According to r²SCAN ΔSCF on HSE06 geometries, a Hf atom (bonded to 5 O at 1.93 to 2.77 Å and 1 Si at 2.79 Å; 1.6 Å from the defect's centre; 1.7 Å into the amorphous HfSiO4 from the interface) at an O vacancy (charge 0; 0.4 Å into the amorphous HfSiO4 from the interface) in a stack of HfSiO₄ film on the Si(001) substrate (remark: atoms' shifts narrowly missed their lab check; one small model of the interface; the frozen core made Hf's shifts 21% too large in test molecules) has a Hf 4f CLS vs. mean BE inside defect-free a-HfSiO₄ of -0.82 eV.
According to PBEsol ΔSCF on r²SCAN geometries, a vacancy of Hf next to interstitial Li in monoclinic HfO2 [P21/c] (charge -1, atom: Hf with 6 O at 2.04 to 2.21 Å, 3.7 Å from the defect) (remark: such values missed their lab check, which had only other elements; the frozen core may make Hf's shifts 10 to 20% too large) has a Hf 4f XPS chemical shift relative to the defect-free host of -0.07 eV.